{"compound": "N on O's site in amorphous In-Ga-Zn oxide (In:Ga:Zn = 4:1:1)", "system": "at an O site originally bonded to In at 2.04 Å, In at 2.09 Å, In at 2.12 Å, Fermi level at the conduction band minimum, against ½N2 and ½O2", "method": "hybrid DFT (HSE06)", "remark": "a learned potential made the glass; not checked against measurements, and a related check on crystals missed; one site in one model", "defect formation energy E^f[X^q] for q = +1 [eV]": 5.16, "defect formation energy E^f[X^q] for q = -1 [eV]": 4.50}
{"compound": "EtCp adsorbed on Ru(10-15)", "method": "optB88-vdW//rev-vdW-DF2", "remark": "the same calculation in rev-vdW-DF2 missed its lab check", "ΔE_form (ref. CH4(g) and H2(g)) [eV]": 4.41}